First-principles data

## SnGe$_{3}$ (R3m)
TPSS results
N(E) within ~0.2 eV of E$_{F}$: 0.058 states/eV per atom

## CsSnFBr$_{2}$ (P2$_{1}$/m), P = 3 GPa
HSE06 results
lowest optical-branch frequency at the BZ center (negative for an imaginary mode): 38.05 1/cm

## SnW$_{4}$S$_{3}$Se$_{7}$ (P3m1)
r²SCAN+rVV10 results
lowest optical-branch frequency at the BZ center (negative for an imaginary mode): 13.27 1/cm

## TaIrCu4 (F-43m)
PBEsol results
lowest optical-branch frequency at the BZ center (negative for an imaginary mode): 96.93 1/cm
λ: 0.122
conduction-electron mean free path at 300 K: 14.26 nm

## Cd$_{3}$HgMn$_{2}$Te$_{6}$ (P3m1), in the Cd$_{3}$HgZn$_{2}$Te$_{6}$ lattice
HSE06 results
highest spin moment of any atom: 4.651 μ_B

## Sc$_{4}$Se$_{3}$O$_{4}$ (Amm2)
MACE-MPA-0 (machine-learned potential) results
formation enthalpy: -2.76 eV atom⁻¹

## Sc$_{3}$CoPd$_{2}$Ag$_{3}$Zn$_{3}$ (Imm2)
r2SCAN results
average distance from Co to its 8 nearest neighbors: 2.727 Å

## Ni$_{3}$Ga$_{2}$Al (P-3m1)
SCAN+rVV10 results
formation enthalpy: -0.53 eV atom⁻¹